Simulation summary

We ran PBE on the (11-20) surface of InAl2As3 in P3m1 (6.2 Å film) and found that its ionization potential is 5.21 eV. When the (11$\bar{2}$0) facet of Tl$_{2}$VCS in P$\bar{6}$m2 (3.5 Å thick layer) is calculated with r2SCAN, the ionization potential is 3.71 eV. We ran HSE06@PBE on KSbSe2 in P2/c and found that its calculated band gap is 1.80 eV. We ran PBEsol on the (100) facet of IrCoSi$_{2}$ in P2$_{1}$ (9.1 Å thick layer) and found that its mean distance to the nearest neighbour is 2.309 Å, its distance between the film's outermost nuclei is 8.099 Å and its shortest distance between two atoms is 2.258 Å. We ran MACE-MPA-0 (machine-learned potential) on Se substituting for S in pyrite-type NiS2 in Pa-3 (1 in 16) and found that its substitution energy is 0.14 eV. We ran PET-OMat-S (machine-learned potential) on the (010) facet of Nb$_{3}$CN$_{2}$ in Immm (8.8 Å thick layer) and found that its surface energy is 1.08 J/m2. When MoSeTe in P6$_{3}$mc is calculated with LDA, the calculated band gap is 0.62 eV. We ran PBEsol on the (001) facet of CoAl$_{2}$ in I4/mmm (4.1 Å thick layer) and found that its mean distance to the nearest neighbour is 2.494 Å, its distance between the film's outermost nuclei is 2.596 Å and its shortest distance between two atoms is 2.494 Å. We ran PBEsol on a slab model of the (111) surface of Fe$_{3}$Ge (around 8 angstroms thick, outermost iron swapped out for osmium) and found that its work function is 4.79 eV. When a slab model of the (100) surface of HfTiGeSi$_{3}$ (roughly 9 angstroms thick, using the ordered phase's crystallographic axes, outermost germanium atoms replaced by palladium) is calculated with PBEsol, the work function is 4.14 eV. When a 2D form of YCI in C2/m (layer count 2) is calculated with LDA, the density of states within about 0.2 eV of the Fermi level is 0.298 states/eV per atom. When rock salt ThN is calculated with r²SCAN+SOC, the calculated band gap is 0.00 eV.